First-principles data

crystal  symmetry  system  method  remark  result
bare Rh(111)  -  band of the Si-H stretch of SiH bonded to three Rh (one mode per cell) at the reacting site after the step SiH2Cl* → SiH2* + Cl* (earlier: SiH2Cl2 dissociates at its bond to Cl), 1.0 nm² cell  r²SCAN+rVV10  not checked against measurements; the product may have lower forms  IIR per cell (E ⊥ surface) 31 km/mol
monoclinic ZrO2  P21/c  Hf on Zr's site next to interstitial O, charge -2  r²SCAN  such values missed their lab check  O 1s EB(defective) − EB(pristine) in the initial-state picture for an atom 1.5 Å from the defect centre -0.75 eV; O 1s EB(defective) − EB(pristine) in the initial-state picture for an atom 1.7 Å from the defect centre -1.15 eV; O 1s EB(defective) − EB(pristine) in the initial-state picture for an atom 2.0 Å from the defect centre -0.29 eV; O 1s EB(defective) − EB(pristine) in the initial-state picture for an atom 2.1 Å from the defect centre -0.36 eV; O 1s EB(defective) − EB(pristine) in the initial-state picture for an atom 2.2 Å from the defect centre -0.28 eV; O 1s EB(defective) − EB(pristine) in the initial-state picture for an atom 2.9 Å from the defect centre -0.50 eV
zirconium disilicide  Cmcm  Pt dissolved, element-rich limits at μi = μi(pure element) or where a vacancy formation energy reaches zero, other compounds neglected  r²SCAN  this method missed its lab check  equilibrium Ea for Si-vacancy-assisted diffusion from the ground-state site, Zr-rich 1.94 eV; activation energy for Si-vacancy-mediated diffusion at equilibrium under Si-rich conditions, referenced to the most stable site 2.73 eV
alpha-quartz SiO2  P3221  Al on Si's site next to S on O's site, in its lowest form at each charge  HSE  not checked against measurements  defect relaxation volume in charge state +1 at EF = E_VBM -3.1 Å³; V_rel (q = +1, EF = CBM) 13.8 Å³; biaxial strain coefficient of the formation energy ((001) plane, tensile strain positive) in charge state +1, Fermi energy at the valence-band maximum 52 meV/%; rate of change of the formation energy with uniaxial-stress tensile strain along [100], q = +1, Fermi energy at the valence band edge, lowest value over orientations -69 meV/%; max. dE_f/dε over orientations (uniaxial stress ∥ [100], tensile ε > 0, q = +1, EF = E_VBM) 90 meV/%
wurtzite-phase GaN(0001) capacitor with LaO-terminated LaNiO3(001) top and bottom electrodes shorted together  -  N = 8 cation layers, cubic (Pm-3m) perovskite LaNiO3 electrodes in-plane strained to the film, one domain  RPBE on r²SCAN+rVV10 geometries  not checked against measurements; an electrode reconstructed; an interface reacted  Ez in the film (+z along the out-of-plane polarization) -4.9 MV/cm
amorphous oxide with a metal composition of In:Ga:Zn = 2:1:3  -  O atom (bonded to 2 In and 2 Zn; 2.98 Å from the defect) at an O vacancy holding one H (charge +1; as H on metal; the missing O was bonded to 4 In; nearest metals In at 2.1 Å, In at 2.2 Å, In at 2.4 Å, In at 2.7 Å and Zn at 3.0 Å)  HSE06 on r²SCAN geometries  such values missed their lab check; a learned potential made the glass  ¹⁷O quadrupolar coupling constant C_Q 3.07 MHz
diamond cubic silicon  Fd-3m  substitutional indium next to substitutional gallium (In_Si–Ga_Si), net spin moment: 0 μB for charge 0, 1 μB for charge -1  HSE  such values missed their lab check  emission FWHM at 0 K for electron capture in charge state 0 0.15 eV; emission FWHM at 0 K for hole capture in charge state -1 0.13 eV
amorphous oxide with a metal composition of In:Ga:Zn = 2:3:1  -  Ga atom (bonded to 5 O; 3.47 Å from the defect) at interstitial H (charge +1; as a hydroxyl; nearest metals Ga at 2.6 Å, Ga at 2.6 Å, In at 2.7 Å, Zn at 2.8 Å and Ga at 2.8 Å)  HSE06 on r²SCAN geometries  such values missed their lab check; a learned potential made the glass; includes a lasting rearrangement of the glass  ⁷¹Ga quadrupole coupling C_Q (eQV_zz/h) -15.4 MHz
monoclinic hafnium oxide  P21/c  titanium-on-hafnium substitution next to a fluorine-on-oxygen substitution (Ti_Hf–F_O), charge 0, spin 1/2, on the O site with 3 Hf at a mean 2.08 Å, about C1 symmetry, nucleus: O with 1 Ti at 2.00 Å and 2 Hf at 2.04 to 2.11 Å, 2.0 Å from the atom with the most spin  r²SCAN on HSE06 geometries  in a test radical the isotropic part was over 25% off the all-electron value  isotropic ¹⁷O hyperfine constant A_iso 4.42 MHz; uniaxial hyperfine constant b of the oxygen-17 nucleus (A∥ = a + 2b) -0.97 MHz
reaction MoHCp(CO)3* → MoHCp(CO)2* + CO* on Mo(110) precovered with 9.1 CO per nm²  -  surface cell area 1.75 nm²  optB88-vdW//rev-vdW-DF2  the same calculation in rev-vdW-DF2 missed its lab check on clean surfaces' barriers; the saddle has no imaginary mode on a rigid slab; any barrier to entering the layer is left out  apparent activation energy relative to the gas-phase reactant -3.85 eV
ZrSiO4  I41/amd  La on Zr's site next to a vacancy of O, charge 0, spin 1/2, about Cs symmetry  r²SCAN on HSE06 geometries  this charge is never the stable one  total lanthanum spin population 0.07 electrons; total oxygen spin population 0.31 electrons; total silicon spin population 0.55 electrons; total zirconium spin population 0.07 electrons
V_Ga near the HfO2/GaN(0001) interface  -  0.9 Å inside GaN from its Ga-polar (0001) interface with HfO2 (interface 1), bonded to 3 N and 1 O  HSE  one site in one model; the defect moves or rebonds away from this site; includes a wider rearrangement of the stack; not converged with the cell's size; this method missed its lab check  effective correlation energy U for defect charge q = +3 1.07 eV; effective correlation energy U for defect charge q = +2 0.02 eV; effective correlation energy U for defect charge q = +1 0.72 eV; effective correlation energy U for defect charge q = 0 -1.13 eV